We ran HSE06 on a Sb_La center in A-La₂O₃ (most stable configuration of each charge state) (remark: not checked against measurements) and found that its minimum principal component of the elastic dipole tensor for q = 0 (positive = expansive) is -1.5 eV, its middle principal value of the elastic dipole tensor Pij at q = 0 (positive = expands the crystal) is -1.5 eV and its maximum eigenvalue of the elastic dipole tensor Pij for q = 0 (positive = expansive) is 0.3 eV. We ran DD-r2SCAN on a W_Si center in 4H-CSi (P6₃mc) (most stable configuration of each charge state) (remark: not checked against measurements) and found that its minimum principal component of the elastic dipole tensor, charge state +1, Fermi level at the valence band maximum (positive for expansion) is 3.0 eV, its P2 (principal elastic dipole components ordered P1 ≤ P2 ≤ P3, positive = expansive), q = +1, EF = E_VBM is 11.2 eV and its largest eigenvalue of the defect force-dipole tensor at charge +1, with the Fermi level at the valence band edge (positive when the defect expands the lattice) is 14.3 eV. We ran HSE06 on C on N's site next to P on Si's site in beta-Si3N4 (P63/m) (in its lowest form at each charge) (remark: the pair may not be bound; not checked against measurements) and found that its minimum principal component of the elastic dipole tensor, charge state -2, Fermi level at the valence band maximum (positive for expansion) is 4.4 eV, its P2 (principal elastic dipole components ordered P1 ≤ P2 ≤ P3, positive = expansive), q = -2, EF = E_VBM is 5.1 eV and its largest eigenvalue of the defect force-dipole tensor at charge -2, with the Fermi level at the valence band edge (positive when the defect expands the lattice) is 17.6 eV. When As on Ga's site in beta-Ga2O3 (C2/m) (in its lowest form at each charge) is calculated with HSE06 (remark: not checked against measurements), the minimum principal component of the elastic dipole tensor, charge state +2, Fermi level at the valence band maximum (positive for expansion) is -0.3 eV, the P2 (principal elastic dipole components ordered P1 ≤ P2 ≤ P3, positive = expansive), q = +2, EF = E_VBM is 1.2 eV and the largest eigenvalue of the defect force-dipole tensor at charge +2, with the Fermi level at the valence band edge (positive when the defect expands the lattice) is 3.2 eV. We ran r²SCAN on a Hᵢ center in diamond cubic Si (at the energy minimum of the migration path) (remark: this method missed its lab check) and found that its minimum principal component of the elastic dipole tensor, charge state -1, Fermi level at the valence band maximum (positive for expansion) is -1.2 eV, its P2 (principal elastic dipole components ordered P1 ≤ P2 ≤ P3, positive = expansive), q = -1, EF = E_VBM is 0.9 eV and its largest eigenvalue of the defect force-dipole tensor at charge -1, with the Fermi level at the valence band edge (positive when the defect expands the lattice) is 0.9 eV. When the Ge_Ga-V_N complex in wurtzite GaN (P6₃mc) (most stable configuration of each charge state) is calculated with r²SCAN (remark: not checked against measurements), the minimum principal component of the elastic dipole tensor, charge state +1, Fermi level at the valence band maximum (positive for expansion) is -3.5 eV, the P2 (principal elastic dipole components ordered P1 ≤ P2 ≤ P3, positive = expansive), q = +1, EF = E_VBM is -3.5 eV and the largest eigenvalue of the defect force-dipole tensor at charge +1, with the Fermi level at the valence band edge (positive when the defect expands the lattice) is 5.5 eV. We ran DD-r2SCAN on F on O's site next to Si on Hf's site in monoclinic HfO2 (P21/c) (in its lowest form at each charge) (remark: the supercell may bias an open shell's anisotropy; not checked against measurements) and found that its minimum principal component of the elastic dipole tensor for q = 0 (positive = expansive) is -2.0 eV, its middle principal value of the elastic dipole tensor Pij at q = 0 (positive = expands the crystal) is 1.6 eV and its maximum eigenvalue of the elastic dipole tensor Pij for q = 0 (positive = expansive) is 4.9 eV. When a Mn_In center in bixbyite In₂O₃ (most stable configuration of each charge state) is calculated with r²SCAN (remark: the supercell may bias an open shell's anisotropy; not checked against measurements), the minimum principal component of the elastic dipole tensor, charge state +1, Fermi level at the valence band maximum (positive for expansion) is -12.2 eV, the P2 (principal elastic dipole components ordered P1 ≤ P2 ≤ P3, positive = expansive), q = +1, EF = E_VBM is -12.2 eV and the largest eigenvalue of the defect force-dipole tensor at charge +1, with the Fermi level at the valence band edge (positive when the defect expands the lattice) is -8.9 eV. We ran DD-r2SCAN on C on O's site in HfZrO4 (Pc) (an ordered alloy, in its lowest form at each charge) (remark: not checked against measurements) and found that its minimum principal component of the elastic dipole tensor, charge state -2, Fermi level at the valence band maximum (positive for expansion) is 5.0 eV, its P2 (principal elastic dipole components ordered P1 ≤ P2 ≤ P3, positive = expansive), q = -2, EF = E_VBM is 15.3 eV and its largest eigenvalue of the defect force-dipole tensor at charge -2, with the Fermi level at the valence band edge (positive when the defect expands the lattice) is 16.6 eV. We ran DD-r2SCAN on C on O's site next to interstitial H in monoclinic ZrO2 (P21/c) (in its lowest form at each charge) (remark: not checked against measurements) and found that its minimum principal component of the elastic dipole tensor, charge state +3, Fermi level at the valence band maximum (positive for expansion) is 2.3 eV, its P2 (principal elastic dipole components ordered P1 ≤ P2 ≤ P3, positive = expansive), q = +3, EF = E_VBM is 11.8 eV and its largest eigenvalue of the defect force-dipole tensor at charge +3, with the Fermi level at the valence band edge (positive when the defect expands the lattice) is 17.7 eV. We ran HSE06 on a B_Si center in hafnon (HfO₄Si) (most stable configuration of each charge state) (remark: not checked against measurements) and found that its minimum principal component of the elastic dipole tensor, charge state -1, Fermi level at the valence band maximum (positive for expansion) is -12.9 eV, its P2 (principal elastic dipole components ordered P1 ≤ P2 ≤ P3, positive = expansive), q = -1, EF = E_VBM is -8.1 eV and its largest eigenvalue of the defect force-dipole tensor at charge -1, with the Fermi level at the valence band edge (positive when the defect expands the lattice) is -8.1 eV. When the O_S-V_S complex in cubic SZn (at the energy minimum of the migration path) is calculated with r²SCAN (remark: not checked against measurements), the minimum principal component of the elastic dipole tensor, charge state +2, Fermi level at the valence band maximum (positive for expansion) is -0.4 eV, the P2 (principal elastic dipole components ordered P1 ≤ P2 ≤ P3, positive = expansive), q = +2, EF = E_VBM is 0.0 eV and the largest eigenvalue of the defect force-dipole tensor at charge +2, with the Fermi level at the valence band edge (positive when the defect expands the lattice) is 3.2 eV. We ran DD-r2SCAN on a Ge_Al center in 2H-AlN (most stable configuration of each charge state) (remark: not checked against measurements) and found that its minimum principal component of the elastic dipole tensor, charge state -1, Fermi level at the valence band maximum (positive for expansion) is 11.6 eV, its P2 (principal elastic dipole components ordered P1 ≤ P2 ≤ P3, positive = expansive), q = -1, EF = E_VBM is 11.6 eV and its largest eigenvalue of the defect force-dipole tensor at charge -1, with the Fermi level at the valence band edge (positive when the defect expands the lattice) is 13.8 eV. When a Beᵢ center in indium gallium zinc oxide (InGaZnO₄) (P2/m) (ordered cation arrangement, most stable configuration along its hopping path) is calculated with HSE06 (remark: a rival form or path lies close; not checked against measurements), the minimum principal component of the elastic dipole tensor, charge state +2, Fermi level at the valence band maximum (positive for expansion) is -3.5 eV, the P2 (principal elastic dipole components ordered P1 ≤ P2 ≤ P3, positive = expansive), q = +2, EF = E_VBM is 3.2 eV and the largest eigenvalue of the defect force-dipole tensor at charge +2, with the Fermi level at the valence band edge (positive when the defect expands the lattice) is 22.8 eV. When the Y_Al-V_Al complex in α-Al₂O₃ (at the energy minimum of the migration path) is calculated with r²SCAN (remark: a rival form or path lies close; not checked against measurements), the minimum principal component of the elastic dipole tensor, charge state -3, Fermi level at the valence band maximum (positive for expansion) is 1.5 eV, the P2 (principal elastic dipole components ordered P1 ≤ P2 ≤ P3, positive = expansive), q = -3, EF = E_VBM is 41.7 eV and the largest eigenvalue of the defect force-dipole tensor at charge -3, with the Fermi level at the valence band edge (positive when the defect expands the lattice) is 41.7 eV. We ran r²SCAN on a Bᵢ center in theta-NTa (at the energy minimum of the migration path) (remark: a rival form or path lies close; not checked against measurements) and found that its P_min, lowest principal value of the elastic dipole tensor Pij (P > 0 for expansion) is 15.8 eV, its intermediate principal elastic dipole component (sign convention: positive = expansive) is 16.6 eV and its elastic dipole tensor, max. principal value (> 0 for expansion) is 37.5 eV.